LAK on r2SCAN geometries gives an In atom (bonded to 5 O; 3.08 Å from the defect) at interstitial H (charge -1; as H on metal; nearest metals In at 1.8 Å, In at 2.0 Å, In at 2.9 Å, In at 3.1 Å and In at 3.1 Å) in In$_{2}$O$_{3}$ in the amorphous state (remark: such values missed their lab check, which had only other elements; a learned potential made the glass; usually not the lowest form at this charge; includes a lasting rearrangement of the glass) a ¹¹⁵In C_Q of 270 MHz.
r2SCAN+rVV10 predicts that a short-circuited Ir(111)/Hf$_{0.5}$Zr$_{0.5}$O$_{2}$(111)/Ir(111) capacitor with the film in the ferroelectric Pca2_1 phase (6 cation planes thick, ordered alloy, fcc Ir strained to fit the film, abrupt single-domain model, polarization counted from cubic fluorite, polarized from bottom to top, with one O vacancy just under cation plane 2 from the bottom (by its place in the cubic fluorite), on a site that is threefold in the bulk, one per 45 Å², neutral cell) (remark: not checked against measurements; the defect may be spread over several sites) has an electrons transferred from defect to bottom-electrode atoms (Bader) of 0.83 and an excess Bader electron count due to the defect, summed over the top electrode's own atoms of 0.03.
r2SCAN+rVV10 on r2SCAN geometries gives one impact of a neutral 25 eV He atom on clean (100)-oriented tungsten surface (at normal incidence, lateral offsets 1.81 Å and 1.89 Å from two W atoms at the top, surface at 0 K, at F$_{max}$ on the projectile) (remark: not checked against measurements; one trajectory, not a mean) an E$_{pot}$ relative to the resting slab plus the isolated projectile of 23.50 eV.
PW6B95-D3(BJ)//ωB97X-D3(BJ) predicts that the homogeneous gas reaction Ta(CH$_{3}$)$_{3}$Cl$_{2}$ + CF$_{3}$ → Ta(CH$_{2}$)(CH$_{3}$)$_{2}$Cl$_{2}$ + CHF$_{3}$ (abstraction route) (remark: the same calculation in ωB97M-V missed its lab check on transition metals' reaction enthalpies) has a 298 K reaction enthalpy of -34.3 kJ mol⁻¹.
r2SCAN+rVV10 gives the reaction SiH2* → SiH* + H* (further dissociation; following SiH4 → SiH3* + H* and then SiH3* → SiH2* + H*; the grafted Si is bonded to three Co of the surface) on bare Co(0001) facet (0.84 nm² simulation cell) a R(Si-H) in the transition-state geometry, bond broken of 2.00 Å and a ν$_{i}$(TS), lower bound of 515 cm-1.
DD-PBE0 on HSE06 geometries gives the $\mathrm{F_{O}}$-$\mathrm{Nb_{Zr}}$ complex in monoclinic zirconium dioxide (P2$_{1}$/c) (charge +1, spin 1/2, on the O site with 3 Zr at a mean 2.09 Å, about C1 symmetry, nucleus: Zr with 7 O at 2.05 to 2.29 Å, 3.37 Å from the atom with the most spin) (remark: hardly checked against measurements for such a metal; the isotropic part lacks core polarization) an anisotropic component (A∥ − A$_{iso}$)/2 of the ⁹¹Zr hyperfine tensor of -0.62 MHz.
ωB97M-V//ωB97X-D3(BJ) gives the gas-phase ion-pair formation e⁻ + GaMe3(thf) → GaMe3⁻ + THF⁺ + e⁻ (thf: tetrahydrofuran) (remark: not checked against measurements) a thermodynamic energy threshold E$_{thr}$ at 0 K of 10.05 eV.
HSE06 hybrid DFT gives the $\mathrm{Au_{Si}}$-$\mathrm{In_{Si}}$ complex in silicon-I (charge +1, spin 1/2, about Cs symmetry, nucleus: Si with 4 Si at 2.35 to 2.36 Å, 3.76 Å from the atom with the most spin) an atomic spin population (Voronoi partitioning) of 0.022 electrons, an integrated s spin density inside the atomic PAW sphere of 0.001 electrons, a spin-up minus spin-down p occupation in the atom's PAW sphere of 0.010 electrons and a d-orbital spin population in the atom's PAW sphere of 0.001 electrons.